DFT results

Task: estimate the r2SCAN-L result for Nb2PdSi2 (Immm) (-0.75% uniaxial strain along [100]).
Answer: volume 15.3 Å³ per atom

Task: estimate the HSE result for CsPbCO3F (P-6m2).
Answer: calculated smallest direct gap 5.064 eV

Task: estimate the r²SCAN result for NbTi3Ge2 (I4mm).
Answer: density 6.501 g/cm³, mean distance to the nearest neighbour 2.641 Å, lattice constant a 3.670 Å, lattice constant c 14.48 Å and mean distance from the Nb site to its 5 nearest neighbours 2.671 Å

Q: What does MACE-MPA-0 (machine-learned potential) give for AgAlSO5 (C2/c)?
A: The volume is 11.9 Å³ per atom.